tetragonal Eu2VO4(SO4) (I-4m2)
functional: r²SCAN
cell volume per atom: 14.0 Å3/atom

tetragonal In2SbSe (P4/mmm)
functional: r2SCAN+rVV10
NN In–Sb separation: 2.94 Å
NN In–Se separation: 2.94 Å